Calculated properties

LDA on r2SCAN+rVV10 geometries gives a free-standing ZrO₂ slab (parent phase: monoclinic P21/c, orientation: (1̄01), cation layers: 8) (under -3% biaxial strain, clean surfaces) (remark: not checked against measurements) a surface energy γ (mean of both faces, relative to the equally strained crystal) of 1.58 J/m², a total energy minus that of the strain-free bulk P21/c structure of 431.0 meV per cation, a total energy of the uncleaved crystal at matching strain relative to that of undeformed monoclinic bulk (space group P21/c) of 20.7 meV per cation and an abs(E_vac(top face) − E_vac(bottom face)) of 0.00 eV.
r2SCAN on r2SCAN+rVV10 geometries gives a free-standing (011) film of 8 cation layers cut from antipolar orthorhombic (Pbca) HfO2 (indexed on a 10.0 × 5.2 × 5.0 Å cell, with 3 H2O taken up on each face per 72 Å² cell) (remark: the same calculation in r2SCAN+rVV10 missed its lab check) a surface energy γ (mean of both faces, relative to the crystal and free H2O at 0 K) of 0.54 J/m² and an adsorption energy per H₂O relative to the bare film (negative if favorable) of -2.077 eV.
PBEsol on r2SCAN+rVV10 geometries predicts that a free-standing Hf₀.₅Zr₀.₅O₂ slab (parent phase: tetragonal P42/nmc, orientation: (110), cation layers: 2) (Miller indices referred to a 3.6 × 3.6 × 5.2 Å cell, alternating Hf and Zr planes, 2 H₂O adsorbed per 26 Å² cell on each surface) (remark: the same calculation in r2SCAN+rVV10 missed its lab check) has a surface energy γ (mean of both faces, relative to the crystal and free H2O at 0 K) of -0.29 J/m².
r2SCAN+rVV10//rev-vdW-DF2 predicts that the (100) surface of HfSi (space group Pnma) (outer planes as cut: Si/Hf/Hf/Si at depths of 0.0/0.9/1.9/2.8 Å, axes: 6.9 × 3.8 × 5.2 Å) (remark: not checked against measurements) has a surface energy γ of 2.90 J/m².
one-shot HSE06 on r2SCAN+rVV10 orbitals and geometries gives a freestanding anatase (I41/amd) TiO₂ (112) slab with 6 cation layers (4 H₂O(ads) per side per cell, cell area 29 Å²) (remark: the same calculation in r2SCAN+rVV10 missed its lab check) a surface energy γ (mean of both faces, relative to the crystal and free H2O at 0 K) of -0.68 J/m² and an adsorption energy per H₂O relative to the bare film (negative if favorable) of -0.697 eV.
As measured, Al (Fm-3m) has a mean surface energy of 1.08 J/m² (solid at melting point). LDA on rescaled PBEsol geometries predicts that the (335) surface of Al (space group Fm-3m) (unreconstructed, vicinal to (111)) (remark: not checked against measurements) has a surface energy γ of 1.11 J/m².
optB88-vdW//rev-vdW-DF2 predicts that the (10-10) surface of NbSi2 (space group P6422) (outer planes as cut: Si2/Si/Nb2/Si at depths of 0.0/0.7/1.4/2.2 Å) (remark: not checked against measurements) has a surface energy γ (at mid-range chemical potentials) of 2.00 J/m².